Computed values

compound; space group; method; volume-normalized absorption cross section of a small nanosphere in water (400–700 nm) [μm²/μm³]; volume-normalized absorption cross section of a small nanosphere in water (700–1350 nm) [μm²/μm³]
cubic Sr12Cu6In; #204; r²SCAN; 36; 9.0